According to r2SCAN+rVV10 and r2SCAN, W2Ta2O11 (R-3m, #166) has a frequency ω of the strongest infrared-active mode of 631 cm⁻¹, an integrated intensity of the strongest infrared absorption band of 8908 km/mol, a total infrared intensity of 25210 km/mol and a highest polar longitudinal optical phonon frequency of 1079 cm⁻¹. At the r2SCAN+U level, NiMgF4 (I41md, #109) (at 600 K) shows a frequency at 50% cumulative lattice thermal conductivity for 100 nm grains of 113 cm⁻¹ and a frequency at 90% cumulative lattice thermal conductivity for 100 nm grains of 268 cm⁻¹. At the r2SCAN+rVV10 level, AgSbS (Pnma, #62) (at 300 K) shows a wavenumber below which vibrational modes carry 50% of the heat current of 30 cm⁻¹ and a wavenumber below which vibrational modes carry 90% of the heat current of 101 cm⁻¹. According to DFT (r2SCAN), Ti(TeO3)2 (P21/c) has a highest polar longitudinal optical phonon frequency of 880 cm⁻¹. According to r2SCAN + SOC, electrons in GaAlN2 (P3m1) has a S (900 K, doping 1e+18 cm⁻³) of -459 uV/K, a S (900 K, doping 1e+19 cm⁻³) of -265 uV/K and a S (900 K, doping 1e+20 cm⁻³) of -103 uV/K. At the r2SCAN and HSE06 level, Sc4Cu3Ba3O12 (I4/mcm, #140) shows a static ε_r of 22.7. According to DFT (r2SCAN), NdNaS2 (R-3m, #166) (at 600 K) has a median group velocity of heat-carrying phonons along the direction of highest thermal conductivity of 1.8 km/s and a median τ_ph (heat carriers, highest-κ direction) of 3.0 ps. According to r2SCAN+U, orthorhombic perovskite sodium nickel fluoride (at 300 K) has a median mean free path of heat-carrying phonons of 13 nm, a median velocity of the phonons responsible for heat conduction of 2.7 km/s and a median lifetime of heat-carrying phonons of 4.3 ps. At the r2SCAN+U+rVV10 level, SnMn5O12 (C2/m, #12) (at 600 K) shows a phonon thermal conductivity along the a axis of 27 W m⁻¹ K⁻¹, a κ_ph ∥ b of 26 W m⁻¹ K⁻¹ and a κ_lat (c axis) of 1.7 W m⁻¹ K⁻¹. At the r2SCAN + SOC level, WSeS (tungsten sulfoselenide) (P-3m1, #164) (remark: The undoped crystal's own electrons and holes change the coefficient by 10 μV/K or more up to 10¹⁸ per cm³ at 900 K, and the second set's often at heavier doping and lower temperature too. Those values hang on the gap, and on giving electrons and holes the same relaxation time. r2SCAN usually makes a gap too narrow. HSE06 gives these bands a gap of 1.33 eV) shows a S_undoped(600 K) with DOS scattering of 398 uV/K and a S_undoped(900 K) with DOS scattering of 320 uV/K. According to DFT (r2SCAN), beta-tin tetraborate has an averaged LO-phonon energy E_LO of 59 meV. According to DFT (r2SCAN), Be2RbF5 (C2, #5) has a powder d_eff of 0.07 pm/V, a max. d_SHG (all polarizations parallel) of 0.11 pm/V and a Miller's delta of 0.116 pm/V. At the r2SCAN + SOC level, p-type conduction in TeSe3O (P1, #1) (remark: The undoped crystal's own electrons and holes change the coefficient by 10 μV/K or more up to 10¹⁸ per cm³ at 900 K, and the second set's often at heavier doping and lower temperature too. Those values hang on the gap, and on giving electrons and holes the same relaxation time. r2SCAN usually makes a gap too narrow. HSE06 gives these bands a gap of 1.70 eV) shows a peak relaxation-time-normalized power factor at 300 K of 5.8 ×10¹⁰ W/(m K² s), a peak relaxation-time-normalized power factor at 600 K of 15 ×10¹⁰ W/(m K² s) and a peak relaxation-time-normalized power factor at 900 K of 21 ×10¹⁰ W/(m K² s). At the r2SCAN + SOC level, Ca4SbAsO (I4mm) shows a S_undoped(900 K) with DOS scattering of -529 uV/K. According to DFT (r2SCAN), Al8Cr4Dy (I4/mmm, #139) has a Dy RMS displacement per axis at 298 K of 0.074 Å, a Cr RMS displacement per axis at 298 K of 0.066 Å and an Al RMS displacement per axis at 298 K of 0.078 Å. According to DFT (r2SCAN), LiNbO3-type ZnSnO3 (R3c) (at 300 K) has a median mean free path of heat-carrying phonons of 57 nm, a median velocity of the phonons responsible for heat conduction of 3.3 km/s and a median lifetime of heat-carrying phonons of 16 ps.